First-principles data

We ran TM on Ga2GeO5 (Cmcm) (remark: doubtful: it includes the strain energy of another functional's geometry) and found that its ΔH_f is -1.85 eV/atom. We ran r2SCAN on HfTi2Si2 (P4/mbm) and found that its DOS within ~0.2 eV of E_F is 0.717 states/eV per atom. When the (11-20) surface of 4H-Ag (P63/mmc) (4.3 Å film) is calculated with PET-MAD-S 1.6 (machine-learned potential), the γ_surf is 1.10 J/m^2. In experiments on Ag (Fm-3m), the mean surface energy is 1.13 J/m² (solid-vapor). We ran r2SCAN on neutral antisite Rh on the Mn sublattice (RhMn) in Mn1 Nb1 Rh6 (P4/mmm) (32-atom supercell) and found that its mean outward relaxation of the nearest neighbours around the defect is -0.018 Å and its max. displacement of host atoms is 0.028 Å. When Cd substituting for In in AgZn2InTe4 (I-42m) (1 in 4) is calculated with DD-RSH-CAM, the computed width of the largest electronic gap close to E_F is 1.248 eV and the maximum atom-resolved spin moment is 0.099 μ_B. We ran vdW-DF-cx on In2 Rh2 Sn1 (100) (P4/mbm) (film thickness 10.6 Å) (remark: doubtful: it includes the strain energy of another functional's geometry) and found that its γ_surf is 1.47 J/m^2. When Bi substituting for Te (BiTe) in S4 Sn1 Te1 (Pmn2₁) (sublattice concentration 1/4) is calculated with optB86b-vdW (remark: doubtful: it includes the strain energy of another functional's geometry), the energy of substitution is -0.38 eV. We ran HISS on Ag8 Cu1 (0001) (R-3) (film thickness 6.9 Å) (remark: doubtful: it includes the strain energy of another functional's geometry) and found that its γ_surf is 0.81 J/m^2. We ran PBEsol on a neutral S-site vacancy (VS) (site 2 of 4) in In1 Nb6 S8 (P3) (30-atom supercell) and found that its DOS within ~0.4 eV of E_F is 0.352 states/eV per atom. We ran PBEsol on Ag1 Cu3 Ge8 Hf4 (I-42m) and found that its cell volume per atom is 16.3 Å³ per atom. We ran GAM on a neutral Pt-site vacancy (VPt) in Ir9 Pt1 W2 (P4/mmm) (48-atom supercell) and found that its DOS within ~0.4 eV of E_F is 0.722 states/eV per atom. When Cs1 Pd1 Rb1 Se2 (C2/m) is calculated with r2SCAN (remark: doubtful), the hole effective mass m_h* harmonically averaged over directions is 1.357 m_0.